Calculated properties

Formula, Space group, Case, Theory, Remark, Result
amorphous SiO2 with a surface F coverage of 4.1 nm⁻², -, "etch step (*O)SiF3 + CHF3(g) → *OCHF2 + SiF4(g) (CHF3 breaking the last Si-O back bond; once the site has reacted with 1 HF), at the Si that starts bonded to F at 1.56, F at 1.57, F at 1.57 and O at 1.61 Å, whose 1.61 Å bond breaks, 1.45 nm² cell", r2SCAN+rVV10, "one patch of a glass that a learned potential made; one site of one small amorphous model; the surface is metastable, as it has a lower form; so low a frequency is only rough", lower bound on the magnitude of the TS imaginary frequency 123 cm-1
aqueous cleavage of the B-N bond of B(OH)2-NHB(NH2)2 (a cluster model of boron nitride) by OH⁻, -, "3 further explicit waters, etchant at 1 mol/L, associative path", DLPNO-CCSD(T)/CBS//B3LYP-D4 plus ωB97M-V/SMD solvation, this method missed its lab check, ΔG of the product complex vs. separated reactants (25 °C) -21.0 kJ/mol
gas-phase dissociative ionization e⁻ + Si(NHSiMe3) → Si + NHSiMe3⁺ (rearranged) + 2 e⁻, -, -, r2SCAN-D4//ωB97X-D3(BJ), not checked against measurements, thermochemical threshold E_th(0 K) 10.26 eV
gas-phase dissociative ionization e⁻ + RhMe(CO)3 → Rh(CO)3 + CH3⁺ + 2 e⁻, -, -, ωB97M-V//ωB97X-D3(BJ), not checked against measurements, thermochemical threshold E_th(0 K) 12.15 eV
β-N4Si3, -, "Al(Si)–Si(N) pair, charge +2, C1 symmetry, local vibrational mode: the 2nd highest of 3, mostly of atoms other than the defect's Al, in a phonon gap", PBEsol at r2SCAN's lattice, "its lab check passed, but had no case like this", harmonic wavenumber ν̃ 769 cm-1
amorphous In-Ga-Zn oxide (In:Ga:Zn = 2:2:1), -, "O atom (bonded to 4 In; 2.92 Å from the defect) at interstitial H (charge -1; as H on metal; nearest metals In at 1.9 Å, In at 2.0 Å, Ga at 2.6 Å, Ga at 3.1 Å and In at 3.1 Å)", LAK on r2SCAN geometries, such values missed their lab check; a learned potential made the glass; usually not the lowest form at this charge, ¹⁷O C_Q 2.32 MHz
AlN, "P63mc, No. 186", "wurtzite structure, in shear on (0001) along [1-100], other stresses relaxed", r2SCAN meta-GGA, -, ε_⊥ (normal to the slip plane) at shear strain γ = 1.4% 0.0 %; ε_⊥ (normal to the slip plane) at shear strain γ = 3.5% 0.1 %; ε_⊥ (normal to the slip plane) at shear strain γ = 7% 0.3 %; ε_⊥ (normal to the slip plane) at shear strain γ = 10.5% 0.6 %; ε_⊥ (normal to the slip plane) at shear strain γ = 14% 0.9 %; ε_⊥ (normal to the slip plane) at shear strain γ = 17.5% 1.3 %
a-InGaZnO (In:Ga:Zn = 1:1:4), -, "O atom (neighbours Ga at 1.82 Å (which has 4 O), Zn at 1.96 Å (4 O), Zn at 1.98 Å (4 O)), defect-free, quenched sample 1, 1 eV broadening, energy scale calibrated to ZnO's measured peak", LAK with a full core hole on r2SCAN geometries, such values missed their lab check; a learned potential made the glass, "O K-edge onset energy (σ = 0.25 Mb) 532.15 eV; centroid energy of the O K-edge absorption spectrum between 528 and 548 eV 538.36 eV; E_peak (O K-edge XAS, peak 1 of 3) 534.3 eV; energy of the 2nd of 3 maxima in the oxygen K-edge X-ray absorption spectrum 537.3 eV; O K-edge absorption peak energy (3rd of 3 peaks) 543.4 eV"
2H-MoSe2 (space group P63/mmc) with N replacing 2.08% of the Se atoms (6.7×10²⁰ cm⁻³), -, "bulk layered crystal, periodic array of neutral dopants, at the undoped r2SCAN+rVV10 lattice, no spin-orbit coupling", LAK on r2SCAN+rVV10 geometries, not checked against measurements; its carriers are neither clearly free nor bound, "spin-down (minority) shift on doping of the lowest branch of the split conduction band edge 0.025 eV; weight of the conduction band minimum (CBM) state in its lowest split level, minority spin 60 %; doping-induced shift of the second-lowest level of the split conduction band edge (minority spin) 0.089 eV; minority-spin spectral weight of the second-lowest CBM sublevel 13 %; shift on doping of the third-lowest level into which the conduction band edge splits (minority spin) 0.166 eV; spectral weight of the third-lowest level into which the conduction band edge splits (minority spin) 13 %"
"anion dissociation (SnCl(OH)3⁻ → Sn(OH)3⁻ + Cl, gas phase)", -, -, ωB97M-V//ωB97X-D3(BJ), not checked against measurements, energy of dissociation at 0 K 2.34 eV
amorphous InGaZnO4 with a low mass density of 4.75 g cm⁻³, -, "In atom (with a share of the trapped electrons; neighbours O at 2.15, 2.19 and 2.33 Å; nearest metal In at 2.87 Å; 2.96 Å from the defect) at an O vacancy holding one H (charge -1; as H on metal; the missing O was bonded to 2 In, 1 Ga and 1 Zn; nearest metals Ga at 1.7 Å, Zn at 2.6 Å, In at 2.6 Å, In at 3.0 Å and Zn at 3.4 Å)", HSE06 on r2SCAN geometries, "such values missed their lab check, which had only other elements; a learned potential made the glass; it may ionize in a larger cell; metals trap two of the electrons, and in HSE06 such forms are almost never as stable as charge +1; includes a lasting rearrangement of the glass; the sign means little, as η is near 1", quadrupole coupling constant C_Q of ¹¹⁵In 287 MHz; η (EFG) 0.96
a-In2O3 with interstitial H, -, "180-atom sample no. 6, Fermi level at the conduction band minimum, against ½H2", HSE06 (relaxed in HSE06), "a learned potential made the glass; the activation energy is too high, to judge by measurements", "E_f + E_m (lowest formation energy, long-range migration barrier), q = +1 -0.25 eV"
antipolar orthorhombic (Pbca) Hf0.5Zr0.5O2 with Ca on 6.25% of the cation sites and Nb on 12.5% of the cation sites, -, "stress-free, one quasi-random Hf13Zr13Nb4Ca2O64 cell", DFT-LDA, not checked against measurements, smallest of the three pseudocubic lattice parameters 4.962 Å; length of the middle pseudocubic axis 5.018 Å; longest pseudocubic lattice parameter 5.193 Å
SiO2/Si0.5Ge0.5(001) system with the in-plane lattice parameter fixed to that of Si, -, Si atom (bonded to 3 O at 1.64 Å and 1 Ge at 2.46 Å; 1.4 Å into the amorphous SiO2 from the interface) in a stack, PBEsol ΔSCF on HSE06 geometries, atoms' shifts narrowly missed their lab check; one small model of the interface; the alloy is an ordered stand-in; the frozen core made Si's shifts 12% too large in test molecules; includes this model's interface dipole, "Si 2p core-electron binding energy shift (ΔCEBE), with the Si0.5Ge0.5 interior average set to zero 2.81 eV; Si 2p BE shift due to initial-state effects, relative to the average BE inside the Si0.5Ge0.5 1.65 eV; final-state part of the Si 2p CLS (vs. Si0.5Ge0.5 interior mean) 1.16 eV"
Si dangling bond back-bonded to two Si and one O near the interface of the HfO2/SiO2/Si(001) stack, -, "0.6 Å into the Si from interface 1, the upper (001) face of Si against SiO2, total charge 0, reaction: Si• + HCl → Si-Cl + H", RPBE, "one path at one site in one model; the released atom ends up bonded, not free; not checked against measurements", barrier for the forward reaction 0.44 eV
gas-phase ion-pair formation e⁻ + SnH2Et2 → SnHEt2⁺ + H⁻ + e⁻, -, -, B2GP-PLYP-D3(BJ)//ωB97X-D3(BJ), not checked against measurements, thermochemical threshold E_th(0 K) 9.10 eV
CrB-type CaSi, "Cmcm, No. 63", -, RPBE, not checked against measurements, "squared Drude plasma frequency (ħω_p)² along a 8.18 eV²; b-axis Drude plasma energy squared 4.30 eV²; (ħω_p,c)² 12.0 eV²"
clean (100) surface of TiN, -, "full inhibitor layer of butylamine (bound by BuNH2 → C4H10N* + ½ H2), 1.78 nm² cell, 5.6 molecules per nm²", r2SCAN+rVV10, -, mean nitrogen-titanium bond length to the surface 1.93 Å; mean Bader (QTAIM) charge of a molecule's largest adsorbed fragment -0.51 e; Δμ per cell vs. the uninhibited surface (positive for positive end outward) -0.14 e Å
sapphire (Al2O3), -, Cr(Al), HSE06 hybrid DFT, -, distance between Cr and its nearest neighbor O in the +2 charge state 1.68 Å; magnitude of the Cr displacement from its lattice site for defect charge +2 0.04 Å; distance between Cr and its nearest neighbor O in the +1 charge state 1.83 Å; magnitude of the Cr displacement from its lattice site for defect charge +1 0.01 Å; distance between Cr and its nearest neighbor O in the 0 charge state 1.93 Å; magnitude of the Cr displacement from its lattice site for defect charge 0 0.04 Å
Ga2O3 in the amorphous state, -, "O atom (bonded to 3 Ga; 3.74 Å from the defect) at an O vacancy holding one H (charge -1; as H on metal; the missing O was bonded to 3 Ga; nearest metals Ga at 1.6 Å, Ga at 1.9 Å, Ga at 2.4 Å, Ga at 3.2 Å and Ga at 3.5 Å)", r2SCAN meta-GGA, "such values missed their lab check; a learned potential made the glass; metals trap two of the electrons, and in HSE06 such forms are almost never as stable as charge +1; the sign means little, as η is near 1", ¹⁷O C_Q -4.93 MHz; η (EFG) 0.90
gas-phase dissociative electron attachment e⁻ + HfPhCl3 → HfPhCl2⁻ + Cl, -, -, r2SCAN-D4//ωB97X-D3(BJ), not checked against measurements, thermochemical threshold E_th(0 K) 4.36 eV
cubic Y2O3, Ia-3, "F on O's site next to interstitial H, in its lowest form at each charge", r2SCAN meta-GGA, not checked against measurements, (0/-1) defect level above the top of the valence band 4.55 eV; pressure coefficient of the (0/-1) transition level relative to the valence band maximum 14 meV/GPa; pressure derivative of the (0/-1) level depth below the conduction-band minimum 13 meV/GPa
single In atom on unsupported 1H-phase MoSe2 monolayer with a pore left by removing one Mo and its full shell of six Se, -, -, rev-vdW-DF2 on r2SCAN+rVV10 geometries, the same calculation in r2SCAN+rVV10 missed its lab check; the empty opening is metastable, "E_b at the lowest-energy site, relative to the free atom (positive = bound) 5.41 eV; most favorable site energy, adatom on the perfect sheet as reference -4.35 eV"
Ir, "Fm-3m, No. 225", "Br(i), under 1 bar of Br2, if no compound forms", r2SCAN+rVV10 on rescaled r2SCAN geometries, "not checked against measurements; the small cell strains the interstitial, raising its energy", log10 of the equilibrium concentration of dissolved Br in atoms per host atom at 100 °C -154.7; log10 of the equilibrium concentration of dissolved Br in atoms per host atom at 400 °C -88.1; log10 of the equilibrium concentration of dissolved Br in atoms per host atom at 800 °C -57.2